DFT results

With r2SCAN+rVV10, we obtain for NaLi2As (P6_3mc, No. 186) a volume per atom of 18.8 Å³ per atom.